First-principles data

r²SCAN run on orthorhombic MnAlSi (Pnma, no. 62) finished: shortest Mn–Si distance = 2.42 angstrom, shortest Mn–Al distance = 2.46 angstrom
r²SCAN run on cubic Ba6Mg15In8 (Fm-3m, no. 225) finished: shortest Mg–In distance = 3.09 angstrom, smallest magnesium–magnesium separation d_min = 3.13 angstrom, shortest Ba–In distance = 3.51 angstrom